With r2SCAN meta-GGA, we obtain for an O vacancy in the interfacial region of orthorhombic Hf0.5Zr0.5O2(100) on amorphous Al2O3 (1.0 Å into the amorphous Al2O3 from interface 2, at a site bonded to 2 Al + 1 Zr) (remark: one site in one model; the same calculation in HSE06 missed its lab check) a transition level above valence band of orthorhombic Hf0.5Zr0.5O2 (+1/0) of 3.02 eV.
Calculations on an O vacancy with 2 N in place of 2 O beside it near the interface of orthorhombic Hf0.5Zr0.5O2(100) on amorphous SiO2 (0.3 Å into the orthorhombic Hf0.5Zr0.5O2 from interface 1) with HISS (remark: one site in one model; the defect moves or rebonds away from this site; the same calculation in HSE06 missed its lab check) yield a transition level above valence band of orthorhombic Hf0.5Zr0.5O2 (+6/+5) of 1.31 eV.